Q: What does r2SCAN meta-GGA give for CaBiZnVO6 (P21/m)?
A: The net spin moment is 0.00 μ_B/atom.

Task: estimate the r2SCAN meta-GGA result for RbHf2N3 (I4/mmm).
Answer: net spin moment 0.00 μ_B/atom

Q: What does r²SCAN+rVV10 give for Ba7RuBi2 (Cmc21) (remark: the magnetic order is undecided)?
A: The net spin moment is 0.18 μ_B/atom.

Task: estimate the r2SCAN meta-GGA result for Nb6Tc7Al(07-72) surface (R-3).
Answer: work function Φ 3.95 eV

Task: estimate the r²SCAN+U result for Bi2Mg7NiO11 (Aem2).
Answer: bulk modulus B_0 113 GPa

Task: estimate the r2SCAN meta-GGA result for CuBe2AlS4 (I-4).
Answer: bulk modulus B_0 94 GPa

Q: What does HSE06 hybrid DFT give for SnCl4·3H2O (P21/c)?
A: The calculated bandgap is 4.87 eV.

Q: What does r²SCAN+rVV10 give for Hf3Ga2Ge2SiTe (I-4m2)?
A: The mass per unit volume is 9.79 g cm⁻³, the cohesive energy E_c is 5.22 eV/atom and the D(E_F) is 0.291 per eV per atom.

Q: What does r²SCAN+rVV10 give for InGaI3 (P21/c)?
A: The net spin moment is 0.00 μ_B/atom.

Task: estimate the r2SCAN meta-GGA result for NiPd3GeSb3 (Pm).
Answer: mass per unit volume 8.97 g cm⁻³, formation energy with respect to competing phases 64 meV per atom, cohesive energy E_c 3.89 eV/atom and D(E_F) 0.37 per eV per atom

Task: estimate the r2SCAN meta-GGA result for full-Heusler Ru2VGa.
Answer: mean energy for a set of vacant lattice sites 2.32 eV

Q: What does r2SCAN meta-GGA give for HgSiSe3(100) surface (Pnma) (remark: perhaps lowered by a distortion)?
A: The surface energy per unit area is 0.23 J/m2.

Q: What does r2SCAN meta-GGA give for Li2Si6O13 (P21/c)?
A: The calculated bandgap is 6.02 eV.

Q: What does the study of adsorption in HSE06+D4 (starting from r²SCAN+rVV10's structures) give for Ag2Al2Te3Se(101) surface (C2) (remark: at this coverage)?
A: The HSE06+D4 adsorption energy of hydrogen is 0.28 eV.

Q: What does r2SCAN meta-GGA give for CaSc8SiS10 (P-1)?
A: The mass per unit volume is 3.04 g cm⁻³, the formation energy with respect to competing phases is 31 meV per atom, the cohesive energy E_c is 5.51 eV/atom and the D(E_F) is 0.25 per eV per atom.

Task: estimate the r2SCAN meta-GGA result for Bi2Ti2O7(112) surface (P41212).
Answer: surface energy per unit area 0.75 J/m2

Q: What does r²SCAN+rVV10 give for ordered GeTe0.75S0.25 (P2/c)?
A: The average volume per atom is 25.7 Å³ per atom.

Q: What does r²SCAN+rVV10 give for Pt2TiS6(0001) surface (P-3m1)?
A: The surface energy per unit area is 0.19 J/m2.

Q: What does r2SCAN meta-GGA give for ScNiCu (I4mm)?
A: The average volume per atom is 14.2 Å³ per atom.

Q: What does r2SCAN meta-GGA give for Al20AsN19 (Pm)?
A: The net spin moment is 0.00 μ_B/atom.

Task: estimate the r²SCAN+rVV10 result for Rb3YF6 (Ia-3).
Answer: mass per unit volume 3.47 g cm⁻³, formation energy with respect to competing phases 60 meV per atom and cohesive energy E_c 4.77 eV/atom

Q: What does r2SCAN meta-GGA give for Y2TiN2Se2 (I41/acd)?
A: The average volume per atom is 17.4 Å³ per atom.

Q: What does r2SCAN meta-GGA give for KNaSr4Ti4Ta2N12 (P4/nmm)?
A: The modulus of rigidity (G) is 52 GPa and the Young's modulus is 135 GPa.

Task: estimate the r²SCAN+rVV10 result for GaAl3Te4 (P3m1).
Answer: calculated bandgap 1.07 eV

Task: estimate the r2SCAN meta-GGA result for LaGd (P63/mmc).
Answer: mass per unit volume 6.85 g cm⁻³, cohesive energy E_c 3.99 eV/atom and D(E_F) 1.00 per eV per atom

Task: estimate the HSE06 hybrid DFT result for MgTa2O6 (I41/amd).
Answer: formation energy from the elements -2.94 eV/atom

Q: What does r²SCAN+rVV10 give for ZnNb5S12(001) surface (P2/c)?
A: The surface energy per unit area is 0.15 J/m2.

Task: estimate the HSE06 hybrid DFT result for Tl3InZr2O10 (P21/m).
Answer: calculated smallest direct band-gap energy E_g,dir 1.98 eV and calculated electronic band gap E_g with SOC included 1.73 eV

Q: What does r2SCAN meta-GGA give for ordered In0.2Ga0.8Sb(100) surface (I-4)?
A: The surface energy per unit area is 0.62 J/m2.

Task: estimate the r2SCAN meta-GGA result for Ba2ZnN2(110) surface (I4/mmm).
Answer: ionisation energy 2.68 eV

Q: What does r²SCAN+U give for Co6O12H5 (P-1)?
A: The formation energy from the elements is -1.14 eV/atom.

Q: What does r²SCANh give for Cu8Cd15In8BPS31 (P1)?
A: The mass per unit volume is 4.75 g cm⁻³ and the formation energy with respect to competing phases is 43 meV per atom.